DFT results

DFT-PBEsol gives Cu2 O4 Si1 Zn1 (space group C2/m, No. 12) (remark: doubtful) a directionally averaged hole effective mass (harmonic mean) of 2.066 m_0. r2SCAN+SOC gives Hg1 S3 Zn2 (space group R3m, No. 160) a directionally averaged hole effective mass (harmonic mean) of 0.418 m_0. DFT (LDA) gives Nb1 O5 V1 (space group P4/nmm, No. 129) a directionally averaged hole effective mass (harmonic mean) of 2.097 m_0. DFT (LDA) predicts that Al3 As2 Ga2 N3 (space group C2, No. 5) (remark: doubtful) has a directionally averaged hole effective mass (harmonic mean) of 2.234 m_0. rev-vdW-DF2 gives Al1 Ga1 Mg1 Se3 Te1 (space group P1, No. 1) (remark: doubtful) a directionally averaged hole effective mass (harmonic mean) of 0.422 m_0. r2SCAN+D3(BJ)+SOC predicts that Hg3 Se4 Sn1 (space group Pmn2$_1$, No. 31) (remark: doubtful) has a directionally averaged hole effective mass (harmonic mean) of 0.766 m_0. WC predicts that Al2 As1 In2 P1 Sb2 (space group Amm2, No. 38) (remark: doubtful: the gap is so narrow that the bands may be inverted) has a directionally averaged hole effective mass (harmonic mean) of 0.091 m_0. mTASK gives Cd2 Na2 Rb2 Se3 Te1 (space group Pm, No. 6) a directionally averaged hole effective mass (harmonic mean) of 0.810 m_0. HISS predicts that S4 Sn1 Zr1 (space group C2/m, No. 12) (remark: doubtful: differences from other cells or methods may come from unequal k-meshes, smearings or other settings) has a directionally averaged hole effective mass (harmonic mean) of 0.742 m_0. AM05 gives Ge1 P3 Sb1 Si1 Zn2 (space group P1, No. 1) a directionally averaged hole effective mass (harmonic mean) of 0.189 m_0. MS2 predicts that Cl1 F1 H8 N2 (space group F$\bar{4}$3m, No. 216) has a directionally averaged hole effective mass (harmonic mean) of 2.136 m_0. DFT-r2SCAN predicts that a sheet of Cl2 Sn1 (space group C2/m, No. 12) (1 monolayer) has a directionally averaged hole effective mass (harmonic mean) of 2.184 m_0.